Task: estimate the r2SCAN+rVV10 result for C16H22N8NiO10 (space group P-1).
Answer: magnetization 0.045 T

Task: estimate the r2SCAN+rVV10 result for monoclinic C14H14N8NiO2 (space group P2_1/c).
Answer: magnetization 0.063 T

Task: estimate the r2SCAN meta-GGA result for VFe2Pd (space group P4/mmm).
Answer: magnetization 0.62 T and P(EF) -87 %

Task: estimate the r2SCAN meta-GGA result for orthorhombic Gd5Lu3O12 (space group I2_12_12_1).
Answer: magnetization 0.27 T

Task: estimate the r2SCAN meta-GGA result for monoclinic LuCrOS2 (space group C2/m).
Answer: magnetization 0.46 T

Task: estimate the r2SCAN+U result for orthorhombic Mo2O3F (space group Cmcm).
Answer: magnetization 0.79 T and P(EF) 100 %

Q: What does r2SCAN meta-GGA give for monoclinic Li4AlTcO6 (space group C2)?
A: The magnetization is 0.23 T and the P(EF) is 100 %.

Task: estimate the r2SCAN+U result for monoclinic ZnMnTa2O8 (space group C2).
Answer: magnetization 0.27 T

Q: What does r2SCAN+U+rVV10 give for rhombohedral NaTl2VBr6 (space group R-3)?
A: The magnetization is 0.079 T.

Q: What does r2SCAN+U give for triclinic Tl3UI7 (space group P1)?
A: The magnetization is 0.044 T.

Task: estimate the r2SCAN meta-GGA result for tetragonal Eu2BrClF2 (space group P4mm).
Answer: magnetization 1.32 T

Q: What does r2SCAN meta-GGA give for monoclinic CoRhTe4 (space group P2_1/c)?
A: The magnetization is 0.16 T and the P(EF) is 33 %.

Q: What does r2SCAN meta-GGA give for orthorhombic Sc2Zn3Si (space group Fmmm)?
A: The magnetization is 0.049 T and the P(EF) is 1 %.

Task: estimate the r2SCAN+U result for monoclinic NbVO4 (space group P2_1/c).
Answer: magnetization 0.35 T

Q: What does r2SCAN+U give for monoclinic BaAg2NiF6 (space group P2_1/c)?
A: The magnetization is 0.15 T.

Q: What does r2SCAN+U give for triclinic Cs2SrPu3O12 (space group P-1)?
A: The magnetization is 0.074 T.